Compound, Space group, Case, Theory, E_f [eV per atom]
Co3 Pt1, Pmmn, -, DFT (r2SCAN), -0.09
Bi1 In1 Se2, P4/mmm, -, r²SCAN+rVV10, -0.37
Al1 Ga1 Te4 Tl2, I-42m, -, r²SCAN+rVV10, -0.49
Hg1 Mg1 Se4 Zn2, I-42m, -, r²SCAN+rVV10, -0.82
WSeS, P-3m1, -, r²SCAN+D4, -0.76
O4 Rh1 V1, Pnc2, spin polarisation off, r²SCAN+U, -1.77
BPH4, P212121, -, r²SCAN+rVV10, -0.16
C1 Hf2 In8, R-3m, -, DFT (r2SCAN), -0.27
Y2ThGe4Si8O4, R-3m, -, DFT (r2SCAN), -1.40
Cu1 F6 N1 O1, C2, -, r²SCAN+U+rVV10, -0.86
Cu1 Ga1 Ge1 P4 Si1, I-4, -, hybrid DFT (HSE06), -0.30
NbBe2C2, P-3m1, -, DFT (r2SCAN), -0.35
Be5 Cu1 Re8, P4/mmm, -, DFT (r2SCAN), -0.09
As1 Cu1 Ge1 Se1, R3m, -, DFT (r2SCAN), -0.19
As2 Ba1 Be8 P4, Immm, -, r²SCAN+rVV10, -0.45
Be2 Po1 Te1, P-4m2, -, r²SCAN+rVV10, -0.28
Mg9 Y1, R-3m, -, DFT (r2SCAN), 0.03
Ag2 Be1 Se4 Si1, I-4, -, revTPSS, -0.35
B3 F7 N2 V2, P312, -, r²SCAN+U+rVV10, -2.53
As2 Ga1 Na1 Si3, R3m, -, DFT (r2SCAN), -0.26
half-Heusler ZrNiBi, -, -, DFT (r2SCAN), -0.37
K1 Mo2 Na1 O12 V2, P1, -, r²SCAN+rVV10, -2.29
Na4Sn2P2Cl3, R-3m, -, DFT (r2SCAN), -1.27
Co2 Sb2 Ti1 V1, I-42d, -, DFT (r2SCAN), -0.41